Simulation summary

Sr4CoNbO8 (Cmmm, orthorhombic)
functional: r²SCAN (on a learned potential's structures, which DFT didn't relax again where its forces were small, with any size correction from that potential's own relaxations)
migration barrier for O by vacancies in all three directions: 1.51 eV

CaCo2O4 (Pnma, orthorhombic), (111) face, nonmagnetic calculation
functional: r²SCAN
surface energy: 2.12 J/m2